Calculated properties

Crystal & Symmetry & System & Method & Remark & Result & experimental value \\
\hline
Na$_4$K$_4$AsPCl$_2$ & Pm & neutral phosphorus self-interstitial, 24-atom supercell, elemental reference states & PET-OMat-S (machine-learned potential) & - & formation energy 0.43 eV & - \\
gallium aluminum arsenide Ga$_2$Al$_3$As$_5$ & R3m & (11-20) surface, d$_{slab}$ = 4.1 Å & DFT (PBE) & - & VBM depth below vacuum 5.46 eV & - \\
iron cobalt nickel boride Fe$_2$CoNiB$_4$ & Pm & - & DFT (PBEsol) & - & enthalpy of formation -0.43 eV per atom & - \\
orthorhombic ZnSiN$_2$ & Pna2$_1$ & (010) surface, d$_{slab}$ = 9.5 Å & HSE06@PBE & - & computed E$_g$ 3.82 eV & - \\
trirutile Ta$_2$MgO$_6$ & - & (001) surface, d$_{slab}$ = 13.8 Å & HSE06@PBE & - & VBM depth below vacuum 8.76 eV & - \\
Rh4SrBaGe4 & C2/m, monoclinic & - & DFT (PBEsol) & - & Debye temperature Θ$_D$ from the average sound velocity 322.3 K & - \\
intermetallic CoCuSn$_2$ & P-3m1 & (10-10) surface, d$_{slab}$ = 6.9 Å & RPBE & - & computed E$_g$ 0.00 eV & - \\
NiSnSb2 & R3m & (11-20) surface, 6.3 Å film & DFT (PBEsol) & - & specific surface energy 0.33 J/m^2 & - \\
lanthanum palladium antimonide LaPd$_2$Sb$_2$ & P4/nmm & neutral antimony monovacancy (4-fold site), 30-atom supercell, elemental reference states & SevenNet-l3i5 (machine-learned potential) & - & formation energy 1.15 eV & - \\
tungsten telluride WTe$_2$ & Pmn2$_1$ & free-standing 2D crystal, 1 layer thick & rVV10 & doubtful: it includes the strain energy of another functional's geometry & enthalpy of formation 0.13 eV per atom & - \\
intermetallic PdSn$_4$ & Ccce & (110) surface, d$_{slab}$ = 8.4 Å & PET-OMAD-S (machine-learned potential) & - & specific surface energy 0.64 J/m^2 & - \\
Sb4AsTe4Br & - & neutral Te vacancy (site 2 of 4) in a sheet, 20-atom cell & DFT (PBE) & - & net μ$_{spin}$ per cell 0.001 μB; maximum atom-resolved spin moment 0.000 μB & - \\
SnWSi$_2$O$_8$ & I-4m2 & - & DFT (PBEsol) & - & mean atomic volume 10.8 Å3/atom & - \\
hafnium zirconium carbide HfZrC$_2$ & R-3m & neutral hafnium self-interstitial, calculated in a cell of 28 atoms & DFT (PBE) & - & DOS near E$_F$ (about ±0.4 eV) 0.243 states/eV per atom & - \\
CdTeMoO6 & P-421m & - & PBE+D3(BJ) & - & computed lowest direct bandgap 3.236 eV & band gap = 3.59 eV (tetragonal) \\
SbAlSe$_3$ & P3m1 & - & DFT-LDA & - & computed maximum gap around the Fermi energy 0.752 eV; computed HOMO-LUMO gap 0.752 eV & - \\
monoclinic HfO2 & P21/c & Sc substituting for Hf, 1 in 8 & DFT (PBEsol) & doubtful & net μ$_{spin}$ per cell 0.215 μB; maximum atom-resolved spin moment 0.031 μB & - \\
W$_2$GeSi$_3$ & Amm2 & - & DFT (PBE) & - & lattice parameter a 4.608 Å; length of lattice vector b 4.609 Å; cell length c 7.969 Å & - \\
InGa2As3 & Imm2 & (010) surface, 6.1 Å film & SevenNet-0+D3(BJ) (machine-learned potential) & - & specific surface energy 0.73 J/m^2 & - \\
zirconium vanadium fluoride ZrVF$_6$ & I4/mmm & tungsten substituting for vanadium, 1/4 substitution & r2SCAN meta-GGA & - & net μ$_{spin}$ per cell 1 μB; maximum atom-resolved spin moment 2.182 μB & - \\
Al3PAs2 & P3m1 & neutral As-on-P antisite, 24-atom cell, from the pure elements & r2SCAN+D3(BJ) & doubtful: it includes the strain energy of another functional's geometry & formation energy 0.20 eV & - \\
ZrTiW12 & Cmmm & - & DFT (PBEsol) & - & mean atomic volume 16.0 Å3/atom & - \\
tantalum tungsten oxide TaWO$_4$ & Cmmm & - & DFT-LDA & - & DOS near E$_F$ (about ±0.2 eV) 0.507 states/eV per atom & - \\
tetragonal TiPbO$_3$ & - & bismuth substituting for lead, 1/6 substitution & DFT (PBEsol) & - & substitutional energy 1.04 eV & - \\
intermetallic Ni$_2$MnGa & I4/mmm & (100) surface, d$_{slab}$ = 3.7 Å & DFT-LDA & - & E$_{vac}$ − E$_F$ 4.32 eV & - \\
gallium aluminum arsenide GaAl$_2$As$_3$ & Imm2 & (010) surface, d$_{slab}$ = 18.3 Å & DFT (PBE) & - & EA 4.15 eV & - \\
ST12 Ge & - & - & optB86b-vdW & - & computed maximum gap around the Fermi energy 0.313 eV; computed HOMO-LUMO gap 0.313 eV & - \\
VOCl & - & free-standing 2D crystal & DFT (PBE) & - & E$_{vac}$ − E$_F$ 5.27 eV & - \\
orthorhombic TlI & - & free-standing 2D crystal, thickness of 2 layers & rev-vdW-DF2 & - & VBM depth below vacuum 5.27 eV & TlI (Cmcm): ionisation energy = 5.6 eV (photoelectric emission) \\
NaTaO3 & R3c & (11-20) surface, 11.0 Å film & PBE0@PBE & - & EA 2.58 eV & - \\
SnGe$_3$Si$_2$N$_8$ & Pm & neutral nitrogen monovacancy (site 8 of 8), calculated in a cell of 28 atoms & DFT-LDA & doubtful & net μ$_{spin}$ per cell 0.374 μB; maximum atom-resolved spin moment 0.199 μB & - \\
hafnium zirconium sulfide HfZrS$_4$ & P-3m1 & neutral sulfur monovacancy (next to 3 Hf), 24-atom supercell, elemental reference states & SCAN & doubtful: it includes the strain energy of another functional's geometry & formation energy 4.30 eV & - \\